First-principles data

crystal, method, valence offset (film less substrate) [eV], conduction offset (film less substrate) [eV]
P6_3/mmc AgCoO2 (10-10) grown on Pm-3m BaSnO3 (110), r2SCAN+rVV10 with HSE06 band edges, 1.40, 1.61
Fm-3m BaF2(110) on I-42d CuGaSe2(110), r2SCAN+rVV10 with HSE06 band edges, -4.25, 3.22